First-principles data

We ran DFT (r2SCAN) on interstitial N at the 90° Shockley partial in Si (Fd-3m) (Burgers vector 1/6⟨112⟩, line along ⟨110⟩, glide plane (111), core structure: glide set, with the double-period reconstruction, one defect per 15.4 Å of line) and found that its nearest-neighbor distance of N at the dislocation core, charge state 0 is 1.76 Å, its Löwdin charge on N at the dislocation core in charge state 0 is -0.92 e, its m_Hirshfeld(N) at the dislocation core, q = 0 is 0.03 μB, its distance from the dislocation core center to the most stable site, q = 0 is 1.0 Å and its excess Voronoi volume of its most stable site in the clean dislocation core, for charge state 0 is 2.0 %.